{"formula": "rock-salt KCl", "xc": "DFT-PBEsol", "shear modulus (Hill average) [GPa]": 9.98, "Young's modulus (Hill average) [GPa]": 25.40, "elastic constant C11 [GPa]": 43.60, "elastic constant C12 [GPa]": 6.12, "elastic constant C44 [GPa]": 6.36, "experiment": "shear modulus 9.3 GPa, Young's modulus 24.25 GPa (NaCl structure, polycrystal, 298 K, Voigt-Reuss-Hill average of single-crystal constants, from single-crystal elastic constants), C11 39.5 GPa (single crystal), C12 6.8 GPa (single crystal, 298 K), C44 6.3 GPa (300 K)"}